crystal, symmetry, case, theory, average outward relaxation of the first-neighbor shell around the defect [angstrom], largest displacement magnitude among host-lattice atoms [angstrom]
AgIn3, Pm-3m, "neutral Ag-on-In antisite (8-fold site), 24-atom cell", r2SCAN meta-GGA, -0.125, 0.125
Nb2MoAl9, "C2/m, #12", "neutral Nb-on-Al antisite defect (Nb_Al) (site 3 of 5), supercell size: 36 atoms", r2SCAN meta-GGA, 0.008, 0.089